Simulation summary

TiS in P$\bar{6}$m2, no. 187, +1.5% shear strain between [1-100] and [0001]; r²SCAN; average nearest-neighbor distance 2.459 Å; minimum first-shell distance around S 2.459 Å; largest S–ligand distance in the first coordination shell 2.495 Å